Computed values

Q: What does PBE give for La2MnN2Cl2 [I4/mmm]?
A: The magnetic moment is 0.5 μB/atom.

Task: estimate the PBE result for SrCaFe2O6 [P4/mmm] (+3% biaxial strain in the (100) plane, other dimensions held).
Answer: magnetic moment 0.7 μB/atom